DFT (r2SCAN) gives Sr2CaGa2As4 [C2/m] a shortest distance from Ca to its first shell of neighbours of 2.971 Å and a longest distance from Ca to its first shell of neighbours of 3.369 Å.
DFT (r2SCAN) predicts that CaNbVO6 [Cm] has a shortest distance from Ca to its first shell of neighbours of 2.316 Å and a longest distance from Ca to its first shell of neighbours of 2.392 Å.
hybrid DFT (HSE06) gives Ca5MgTe5S [Cm] a shortest distance from Ca to its first shell of neighbours of 2.941 Å and a longest distance from Ca to its first shell of neighbours of 3.320 Å.